Simulation summary

amorphous In-Ga-Zn-O (In:Ga:Zn = 2:3:1), O atom (bonded to 2 In and 2 Ga; to 2 In and 1 Ga without the defect; 2.81 Å from the defect) at an O vacancy with one H 2.5 Å away (charge -1; as H on metal; the missing O was bonded to 2 Ga and 1 Zn; the metals nearest to the vacant site are Ga at 1.4 Å, Zn at 1.6 Å, Ga at 2.9 Å, Ga at 3.4 Å and Zn at 3.4 Å) / LAK on r2SCAN geometries (remark: such values missed their lab check; a learned potential made the glass; metals trap two of the electrons, and in HSE06 such forms are almost never as stable as charge +1) / ¹⁷O quadrupolar coupling constant C_Q -2.31 MHz
a-Ga-Zn-O (cation ratio Ga:Zn = 1:1), O atom (bonded to 2 Ga and 1 Zn; 3.35 Å from the defect) at an O vacancy (charge +2; the missing O was bonded to 1 Ga and 2 Zn; nearest metals Zn at 2.5 Å, Zn at 2.5 Å, Ga at 2.8 Å, Ga at 3.1 Å and Ga at 3.4 Å) / HSE06 on r2SCAN geometries (remark: such values missed their lab check; a learned potential made the glass; includes a lasting rearrangement of the glass) / ¹⁷O quadrupolar coupling constant C_Q 3.81 MHz
amorphous In-Ga-Zn-O (In:Ga:Zn = 1:1:2), O atom (bonded to 2 In and 2 Zn; to 2 In and 1 Zn without the defect; 3.08 Å from the defect) at an O vacancy (charge 0; the missing O was bonded to 1 In, 1 Ga and 2 Zn; nearest metals Ga at 1.6 Å, In at 1.6 Å, Zn at 2.7 Å, Zn at 2.9 Å and Ga at 3.1 Å) / HSE06 on r2SCAN geometries (remark: such values missed their lab check; a learned potential made the glass) / ¹⁷O quadrupolar coupling constant C_Q -3.10 MHz
amorphous In-Ga-Zn-O (In:Ga:Zn = 2:1:3), O atom (bonded to 2 In, 1 Ga and 1 Zn at 1.89 to 2.25 Å), quenched, defect-free, sample ID 4 / HSE06 on r2SCAN geometries (remark: such values missed their lab check; a learned potential made the glass) / ¹⁷O quadrupolar coupling constant C_Q -4.24 MHz
a-In-Zn-O (cation ratio In:Zn = 5:1), O atom (bonded to 3 In and 1 Zn; 3.75 Å from the defect) at an O vacancy holding one H (charge +1; as H on metal; the missing O was bonded to 3 In and 1 Zn; nearest metals In at 2.1 Å, In at 2.2 Å, In at 2.6 Å, Zn at 3.3 Å and In at 3.4 Å) / HSE06 on r2SCAN geometries (remark: such values missed their lab check; a learned potential made the glass) / ¹⁷O quadrupolar coupling constant C_Q 2.67 MHz
a-In-Zn-O (cation ratio In:Zn = 1:1), O atom (bonded to 3 In; 1.61 Å from the defect) at an O vacancy (charge +2; the missing O was bonded to 4 In; nearest metals In at 2.2 Å, In at 2.3 Å, In at 2.4 Å, In at 2.8 Å and Zn at 3.2 Å) / r2SCAN meta-GGA (remark: such values missed their lab check; a learned potential made the glass) / ¹⁷O quadrupolar coupling constant C_Q 3.43 MHz / electric-field-gradient (EFG) asymmetry η 0.67
amorphous In-Ga oxide (In:Ga = 1:5), O atom (bonded to 1 In and 2 Ga; 3.25 Å from the defect) at an O vacancy holding one H (charge -1; as H on metal; the missing O was bonded to 1 In and 2 Ga; nearest metals Ga at 1.8 Å, In at 2.1 Å, Ga at 2.1 Å, Ga at 3.4 Å and Ga at 3.6 Å) / LAK on r2SCAN geometries (remark: such values missed their lab check; a learned potential made the glass; metals trap two of the electrons, and in HSE06 such forms are almost never as stable as charge +1) / ¹⁷O quadrupolar coupling constant C_Q 4.24 MHz
amorphous form of InGaZnO4, O atom (bonded to 2 In, 1 Ga and 1 Zn; 2.77 Å from the defect) at an O vacancy with one H 2.2 Å away (charge -1; as H on metal; the missing O was bonded to 1 In, 1 Ga and 1 Zn; the metals nearest to the vacant site are In at 1.6 Å, Ga at 1.7 Å, Zn at 2.5 Å, Zn at 2.7 Å and Ga at 3.7 Å) / LAK on r2SCAN geometries (remark: such values missed their lab check; a learned potential made the glass; metals trap two of the electrons, and in HSE06 such forms are almost never as stable as charge +1) / ¹⁷O quadrupolar coupling constant C_Q -2.91 MHz
amorphous In-Ga oxide (In:Ga = 2:1), O atom (bonded to 3 In and 1 Ga; 3.06 Å from the defect) at an O vacancy holding one H (charge -1; as H on metal; the missing O was bonded to 2 In and 2 Ga; nearest metals In at 1.6 Å, In at 2.0 Å, Ga at 2.2 Å, Ga at 3.0 Å and Ga at 3.3 Å) / r2SCAN meta-GGA (remark: such values missed their lab check; a learned potential made the glass; it may ionize in a larger cell; metals trap two of the electrons, and in HSE06 such forms are almost never as stable as charge +1; includes a lasting rearrangement of the glass) / ¹⁷O quadrupolar coupling constant C_Q 2.93 MHz / electric-field-gradient (EFG) asymmetry η 0.53
amorphous In-Ga-Zn oxide (In:Ga:Zn = 5:1:6), O atom (bonded to 2 In and 2 Zn at 2.03 to 2.20 Å), defect-free, quenched sample 6 / HSE06 on r2SCAN geometries (remark: such values missed their lab check; a learned potential made the glass) / ¹⁷O quadrupolar coupling constant C_Q -1.08 MHz
a-Ga-Zn-O (cation ratio Ga:Zn = 1:5), O atom (bonded to 1 Ga and 3 Zn at 1.93 to 2.05 Å), quenched, defect-free, sample ID 3 / HSE06 on r2SCAN geometries (remark: such values missed their lab check; a learned potential made the glass) / ¹⁷O quadrupolar coupling constant C_Q -2.40 MHz
amorphous In-Ga-Zn-O (In:Ga:Zn = 1:4:1), O atom (bonded to 3 Ga; to 4 Ga without the defect; 3.60 Å from the defect) at interstitial H (charge -1; as a hydroxyl; nearest metals Ga at 2.5 Å, Zn at 2.5 Å, Ga at 2.5 Å, Ga at 2.5 Å and Ga at 2.7 Å) / LAK on r2SCAN geometries (remark: such values missed their lab check; a learned potential made the glass; metals trap two of the electrons, and in HSE06 such forms are almost never as stable as charge +1; includes a lasting rearrangement of the glass; the sign means little, as η is near 1) / ¹⁷O quadrupolar coupling constant C_Q -4.21 MHz